Simulation summary

substitutional W on the Si sublattice at the Σ9 (221)[1-10] symmetric tilt boundary of CaF2-type CoSi2, Si substitutional site, 2.8 Å off the boundary plane, 1 solute/1.27 nm² by r2SCAN meta-GGA (remark: not checked against measurements) -> energy of the segregated solute minus that of the solute on a substitutional site in bulk CoSi2 -0.06 eV